Computed values

[r²SCAN] tetragonal BaZn2Sn2 (P4/nmm, no. 129), neutral Sn-site vacancy, 2b lattice site, (x, y, z) = (0.75, 0.25, 0.5), Sn-rich chemical potential limit: unrelaxed formation energy = 1.05 eV
[r²SCAN] tetragonal La2MoO6 (I41/acd, no. 142), neutral Mo-site vacancy, Mo-rich chemical potentials: unrelaxed formation energy = 17.41 eV, change of net moment = 2 μB
[r²SCAN] wurtzite-derived Mg2PN3, neutral P-site vacancy, P-rich chemical potentials: unrelaxed formation energy = 13.13 eV, change of net moment = 1 μB
[r²SCAN] hexagonal Ca3La3(BO3)5 (P63mc, no. 186), neutral B-site vacancy, Wyckoff position 2a at (0, 0, 0.49), B-rich limit: unrelaxed formation energy = 10.49 eV, change of net moment = 1 μB
[r²SCAN+rVV10] rhombohedral Rb4CdCl6 (R-3c, no. 167), neutral Rb-site vacancy, Wyckoff position 6a at (0, 0, 0.25), Rb-rich limit: unrelaxed formation energy = 5.69 eV, change of net moment = 1 μB
[r²SCAN] hexagonal Zr6CuBi2 (P-62m, no. 189), neutral Cu-site vacancy, Cu-rich chemical potentials: unrelaxed formation energy = 1.95 eV, change of net moment = 0.0 μB
[r²SCAN] tetragonal Zr5Os4Ag (P4/mmm, no. 123), neutral Os-site vacancy, Wyck. 2h, x/a = 0.5, y/b = 0.5, z/c = 0.1, Os-rich chemical potentials: unrelaxed formation energy = 1.86 eV, change of net moment = 0.0 μB
[r²SCAN] monoclinic GeTa2O6 (Cc, no. 9), neutral O-site vacancy, Wyckoff position 4a at (0.06, 0.08, 0.3), O-rich limit: unrelaxed formation energy = 5.72 eV, change of net moment = 0.0 μB
[r²SCAN] cubic Lu2MnS4 (Fd-3m, no. 227), neutral S-site vacancy, S-rich chemical potentials: unrelaxed formation energy = 5.14 eV, change of net moment = 0.0 μB
[r²SCAN] tetragonal Zr3TiO8 (I-42m, no. 121), neutral O-site vacancy, O-rich chemical potentials, position 8i, (x, y, z) = (0.22, 0.22, 0.41): unrelaxed formation energy = 6.19 eV, change of net moment = 0.0 μB
[r²SCAN] rhombohedral Sr3ScRhO6 (R-3c, no. 167), neutral Rh-site vacancy, Rh-rich chemical potentials: unrelaxed formation energy = 7.01 eV
[r²SCAN] Ba2ZnOsO6 (Fm-3m), neutral Zn vacancy, Zn-rich: unrelaxed formation energy = 3.63 eV, change of net moment = -2 μB